First-principles data

tetragonal NiCu$_{6}$Zn (P4/mmm, #123); BLYP; density of states within about 0.2 eV of the Fermi level 0.346 states/eV per atom
orthorhombic Ba$_{2}$ZrSTe$_{2}$Se (Immm, #71); PET-MAD-S 1.6 (machine-learned potential); formation energy -2.00 eV per atom
tetragonal WPdNi$_{2}$Ge$_{2}$ (P4mm, #99); r²SCAN; density of states within about 0.2 eV of the Fermi level 0.750 states/eV per atom
cubic TaW$_{2}$Rh (Fm-3m, #225); GGA-PBEsol (remark: without LO-TO splitting); highest zone-center phonon 190 cm⁻¹
orthorhombic Pt$_{2}$Ni$_{3}$TiAl$_{6}$ (Amm2, #38); rev-vdW-DF2 (remark: doubtful: it includes the strain energy of another functional's geometry); formation energy -0.67 eV per atom
cubic Cs$_{2}$RbBiF$_{6}$ (Fm-3m, #225); PET-MAD-S 1.6 (machine-learned potential); formation energy -2.85 eV per atom
triclinic C$_{10}$H$_{10}$FeN$_{4}$O$_{10}$ (P-1, #2), at 4.5 GPa; rVV10; magnetic moment 0.11 μB per atom
tetragonal OsCuC$_{5}$N$_{6}$O (I4mm, #107); GGA-PBEsol; largest spin moment on one atom 0.633 μB; median energy of the optical transitions 6.067 eV; hole mass (harmonic mean over directions) 1.977 m_e